Computed values

Crystal & Case & Functional & Remark & Result \\
\hline
α-cristobalite SiO2(101) with 4.9 Cl per nm² & etch step (*O)3SiCl + H2O(g) → (*O)3Si(OH) + HCl(g) (H2O replacing Cl), 1.63 nm² cell & transition-state theory on HSE06-D3(BJ)//r2SCAN+rVV10 & r2SCAN+rVV10 missed its lab check on barriers; a higher saddle may lie on the way & log10 of the rate of crossing the barrier in s⁻¹ (from the gas at 1 Torr, per free site, 25 °C) -8.9; log10 of the rate of crossing the barrier in s⁻¹ (from the gas at 1 Torr, per free site, 250 °C) -4.2; log10 of the rate of crossing the barrier in s⁻¹ (from the gas at 1 Torr, per free site, 600 °C) -1.6; log10 of the rate constant of crossing the barrier in s⁻¹ (from the adsorbed state, 25 °C) -2.0; log10 of the rate constant of crossing the barrier in s⁻¹ (from the adsorbed state, 250 °C) 3.7 \\
Ge(100)-(2×1), with one H on each dimer atom & reaction Ge-H* + WF6 → Ge-WF5* + HF (ligand exchange on a hydrogen-ended surface), 1.28 nm² cell & transition-state theory on HSE06-D3(BJ)//r2SCAN+rVV10 & not checked against measurements & log10 of the rate of crossing the barrier in s⁻¹ (from the gas at 1 Torr, per free site, 100 °C) -15.3; log10 of the rate of crossing the barrier in s⁻¹ (from the gas at 1 Torr, per free site, 200 °C) -11.7; log10 of the rate of crossing the barrier in s⁻¹ (from the gas at 1 Torr, per free site, 300 °C) -9.4; log10 of the rate of crossing the barrier in s⁻¹ (from the gas at 1 Torr, per free site, 400 °C) -7.7; log10 of the rate constant of crossing the barrier in s⁻¹ (from the adsorbed state, 100 °C) -9.6; log10 of the rate constant of crossing the barrier in s⁻¹ (from the adsorbed state, 200 °C) -5.1 \\
hydrogen-terminated silicon (111) with one Si-H bond per top-layer atom & etch step (*Si)3Si• + NF3(g) → (*Si)3SiF + NF2(g) (the dangling bond taking F from NF3), 1.15 nm² supercell & transition-state theory on HSE06-D3(BJ)//r2SCAN+rVV10 with a CCSD(T) cluster correction & this method missed its lab check on barriers; semilocal DFT tends to lower or remove radicals' barriers & log10 of the rate of crossing the barrier in s⁻¹ (from the gas at 1 Torr, per free site, 25 °C) -1.7; log10 of the rate of crossing the barrier in s⁻¹ (from the gas at 1 Torr, per free site, 250 °C) 0.4; log10 of the rate of crossing the barrier in s⁻¹ (from the gas at 1 Torr, per free site, 600 °C) 1.7; log10 of the rate constant of crossing the barrier in s⁻¹ (from the adsorbed state, 25 °C) 7.2 \\
otherwise H-covered Si(001)-2×1 with rebonded SB steps & reaction Ge2H6(g) → GeH3* + GeH3* (dissociative adsorption) at two neighbouring rebonded atoms at a step's foot (bare Ge and bare Ge), 4.73 nm² cell & transition-state theory on HSE06-D3(BJ)//r2SCAN+rVV10 & r2SCAN+rVV10 missed its lab check on barriers & log10 of the rate of crossing the barrier in s⁻¹ (from the gas at 1 Torr, per free site, 400 °C) 2.3; log10 of the rate of crossing the barrier in s⁻¹ (from the gas at 1 Torr, per free site, 600 °C) 2.2; log10 of the rate of crossing the barrier in s⁻¹ (from the gas at 1 Torr, per free site, 800 °C) 2.1; log10 of the rate of crossing the barrier in s⁻¹ (from the gas at 1 Torr, per free site, 1000 °C) 2.1; log10 of the rate constant of crossing the barrier in s⁻¹ (from the adsorbed state, 400 °C) 8.2; log10 of the rate constant of crossing the barrier in s⁻¹ (from the adsorbed state, 600 °C) 9.1 \\
H-covered 4H-SiC(0001) & reaction AlCH3(g) + H* → AlH(CH3)* (insertion in a surface bond) at a surface Si atom, 0.98 nm² cell & transition-state theory on rev-vdW-DF2//r2SCAN+rVV10 & not checked against measurements & log10 of the rate of crossing the barrier in s⁻¹ (from the gas at 1 Torr, per free site, 1100 °C) 1.4; log10 of the rate of crossing the barrier in s⁻¹ (from the gas at 1 Torr, per free site, 1350 °C) 1.6; log10 of the rate of crossing the barrier in s⁻¹ (from the gas at 1 Torr, per free site, 1600 °C) 1.9 \\
Si(001)-2×1 with H background coverage around the reaction site and one P atom just beneath that site & reaction Ge2H6(g) → GeH3* + GeH3* (dissociative adsorption) at the two atoms of one dimer (bare Si and bare Si), surface cell area 2.36 nm² & transition-state theory on rev-vdW-DF2//r2SCAN+rVV10 & r2SCAN+rVV10 missed its lab check on barriers; a lower path may exist & log10 of the rate of crossing the barrier in s⁻¹ (from the gas at 1 Torr, per free site, 400 °C) 0.8; log10 of the rate of crossing the barrier in s⁻¹ (from the gas at 1 Torr, per free site, 600 °C) 1.2; log10 of the rate of crossing the barrier in s⁻¹ (from the gas at 1 Torr, per free site, 800 °C) 1.4; log10 of the rate of crossing the barrier in s⁻¹ (from the gas at 1 Torr, per free site, 1000 °C) 1.7; log10 of the rate constant of crossing the barrier in s⁻¹ (from the adsorbed state, 400 °C) 8.8; log10 of the rate constant of crossing the barrier in s⁻¹ (from the adsorbed state, 600 °C) 9.7 \\
F-terminated α-Al2O3(0001) (15.3 F/nm²) & ligand transfer F* + AlCl(CH3)2 → Cl* + AlF(CH3)2, which hands Cl to a top Al atom (originally bonded to 3 O and 3 F; already with 1 Cl in place of as many F), surface unit cell of 1.37 nm² & transition-state theory on HSE06-D3(BJ)//r2SCAN+rVV10 & r2SCAN+rVV10 missed its lab check on barriers; a lower path may exist; a surface atom is also pulled from its site; the products lie above the transition state & log10 of the rate of crossing the barrier in s⁻¹ (from the gas at 1 Torr, per free site, 150 °C) -12.7; log10 of the rate of crossing the barrier in s⁻¹ (from the gas at 1 Torr, per free site, 250 °C) -10.3; log10 of the rate of crossing the barrier in s⁻¹ (from the gas at 1 Torr, per free site, 350 °C) -8.6; log10 of the rate constant of crossing the barrier in s⁻¹ (from the adsorbed state, 150 °C) -5.8; log10 of the rate constant of crossing the barrier in s⁻¹ (from the adsorbed state, 250 °C) -2.5; log10 of the rate constant of crossing the barrier in s⁻¹ (from the adsorbed state, 350 °C) -0.2 \\
otherwise clean GaAs(001)-c(4×4)α & reaction AsH3(g) + CH3* → AsH2* + CH4(g) (exchange with a surface group; the molecule's H atom bonds to the surface group's C atom, and the rest of the molecule stays on the surface) at a surface Ga atom, a neighbouring As bears H, the dimer is the middle one of its block, 1.28 nm² cell & transition-state theory on r2SCAN+rVV10 & not checked against measurements & log10 of the rate of crossing the barrier in s⁻¹ (from the gas at 1 Torr, per free site, 400 °C) -4.4; log10 of the rate of crossing the barrier in s⁻¹ (from the gas at 1 Torr, per free site, 550 °C) -3.1; log10 of the rate of crossing the barrier in s⁻¹ (from the gas at 1 Torr, per free site, 700 °C) -2.3; log10 of the rate constant of crossing the barrier in s⁻¹ (from the adsorbed state, 400 °C) 2.1; log10 of the rate constant of crossing the barrier in s⁻¹ (from the adsorbed state, 550 °C) 3.9; log10 of the rate constant of crossing the barrier in s⁻¹ (from the adsorbed state, 700 °C) 5.2 \\
otherwise H-covered InN(0001) & reaction In(CH3)3(g) + NH2* → NH(In(CH3)2)* + CH4(g) (exchange with a surface group; the two bonds swap partners) at a surface In atom, H on three top atoms in four, a neighbouring In bears H, 1.30 nm² cell & transition-state theory on rev-vdW-DF2//r2SCAN+rVV10 & not checked against measurements; a lower path may exist; the surface rearranged as it relaxed & log10 of the rate of crossing the barrier in s⁻¹ (from the gas at 1 Torr, per free site, 400 °C) -4.6; log10 of the rate of crossing the barrier in s⁻¹ (from the gas at 1 Torr, per free site, 550 °C) -3.8; log10 of the rate of crossing the barrier in s⁻¹ (from the gas at 1 Torr, per free site, 700 °C) -3.2; log10 of the rate constant of crossing the barrier in s⁻¹ (from the adsorbed state, 400 °C) 5.0; log10 of the rate constant of crossing the barrier in s⁻¹ (from the adsorbed state, 550 °C) 6.3; log10 of the rate constant of crossing the barrier in s⁻¹ (from the adsorbed state, 700 °C) 7.3 \\
(0001) face of β-Si3N4 bearing 6.0 NH2 and 6.0 NH per 100 Å² & reaction N-SiH3* + NH2 → N-SiH2* + NH3 (hydrogen abstraction by a radical; following N-H* + SiH3(NiPr2) → N-SiH3* + HNiPr2; the grafted Si is bonded to one NH of the surface), 1.50 nm² surface cell & transition-state theory on HSE06-D3(BJ)//r2SCAN+rVV10 with a CCSD(T) cluster correction & not checked against measurements & log10 of the rate of crossing the barrier in s⁻¹ (from the gas at 1 Torr, per free site, 100 °C) 1.8; log10 of the rate of crossing the barrier in s⁻¹ (from the gas at 1 Torr, per free site, 200 °C) 2.1; log10 of the rate of crossing the barrier in s⁻¹ (from the gas at 1 Torr, per free site, 300 °C) 2.4; log10 of the rate of crossing the barrier in s⁻¹ (from the gas at 1 Torr, per free site, 400 °C) 2.5 \\
clean AlN(10-10) & etch step *NH + HBr(g) → Br (on 1 Al) + *NH-H (HBr splitting its H-Br bond; once the site has reacted with 1 HBr), 0.93 nm² supercell & transition-state theory on RPBE//r2SCAN+rVV10 & not checked against measurements & log10 of the rate of crossing the barrier in s⁻¹ (from the gas at 1 Torr, per free site, 600 °C) 1.4; log10 of the rate constant of crossing the barrier in s⁻¹ (from the adsorbed state, 25 °C) 5.1; log10 of the rate constant of crossing the barrier in s⁻¹ (from the adsorbed state, 250 °C) 8.2 \\